1. bare monoclinic ZrO2(-111), surface Zr atom (bonded to 6 O, and to N of the adsorbate; 0.8 Å below the adsorbate-free surface's top heavy atom) beside intact adsorbed SiMe3(NHSiMe3), coverage 0.75 per nm²: PBEsol ΔSCF on r2SCAN+rVV10 geometries (remark: its lab check passed, but had no case like this; its calibration, in a metal, may not carry over; at best metastable, as a reacted form is lower; less sure for a transition metal in a compound) Zr 3d5/2 core ionization energy (relative to the vacuum level of the surface with no adsorbate, calibrated using one experimental peak) 186.33 eV